When monoclinic AuCuTe$_4$ in P2/c is calculated with r²SCAN+rVV10, the ρ$_{calc}$ is 7.95 g/cm³, the energy above the convex hull of competing phases is -11 meV/atom, the E$_{coh}$ per atom is 3.03 eV/atom and the density of states at the Fermi level is 0.07 per eV per atom. In the lab, AuCuTe4 (kostovite, Pma2) shows a density of 7.94 g/cm³ (calculated from cell).

We ran r2SCAN on orthorhombic Hf$_4$N$_2$Tl in Cmcm and found that its ρ$_{calc}$ is 14.06 g/cm³, its energy above the convex hull of competing phases is 123 meV/atom, its E$_{coh}$ per atom is 6.35 eV/atom and its density of states at the Fermi level is 0.32 per eV per atom.

We ran r²SCAN+rVV10 on monoclinic CuRbTe$_2$ in P2$_1$/c and found that its ρ$_{calc}$ is 5.22 g/cm³, its energy above the convex hull of competing phases is 96 meV/atom and its E$_{coh}$ per atom is 2.99 eV/atom.

We ran r2SCAN on baddeleyite-type niobium oxynitride in P2$_1$/c and found that its ρ$_{calc}$ is 6.34 g/cm³, its energy above the convex hull of competing phases is -68 meV/atom and its E$_{coh}$ per atom is 6.66 eV/atom.

We ran r2SCAN on monoclinic Sc$_2$Te$_4$V in C2/m and found that its ρ$_{calc}$ is 5.57 g/cm³, its energy above the convex hull of competing phases is -8 meV/atom and its E$_{coh}$ per atom is 4.34 eV/atom.

We ran r2SCAN on monoclinic Ba$_2$Mg$_6$Si$_3$ in C2/m and found that its ρ$_{calc}$ is 2.71 g/cm³, its energy above the convex hull of competing phases is 179 meV/atom, its E$_{coh}$ per atom is 2.72 eV/atom and its density of states at the Fermi level is 0.28 per eV per atom.

When trigonal In$_4$O$_9$Sc$_2$ in P-3c1 is calculated with r2SCAN, the ρ$_{calc}$ is 6.18 g/cm³, the energy above the convex hull of competing phases is 41 meV/atom and the E$_{coh}$ per atom is 5.36 eV/atom.

We ran r²SCAN+U on monoclinic Ca$_2$MoO$_6$Ta in P2$_1$/m and found that its ρ$_{calc}$ is 6.14 g/cm³ and its energy above the convex hull of competing phases is -13 meV/atom.